Within ωB97X-D3(BJ), gaseous SeMe(iPr) (name: isopropyl(methyl)selenium) is found to have a shortest Se-C distance (center to ligand) of 1.934 Å, a longest Se-C distance (center to ligand) of 1.954 Å and a C-Se-C angle of 98 degrees.
Within PBE0-D3(BJ), gaseous SeMe(vinyl) is found to have a shortest Se-C distance (centre to ligand) of 1.881 Å, a longest Se-C distance (centre to ligand) of 1.933 Å, an intrinsic atomic orbital charge on the central Se of 0.23 e and a Bader charge on the central Se of 0.28 e.
gaseous SeMe(CF3) (name: methyl(trifluoromethyl)selenium) was studied in ωB97X-D3(BJ), where its shortest Se-C distance (center to ligand) equals 1.939 Å, its longest Se-C distance (center to ligand) equals 1.945 Å and its C-Se-C angle equals 95 degrees.